chalcopyrite copper indium telluride, Ni incorporated on the Cu sublattice (Ni_Cu), 1 in 10 by DFT (r2SCAN) -> total spin moment ms of the cell 1 μB, max. atomic spin moment ms 0.811 μB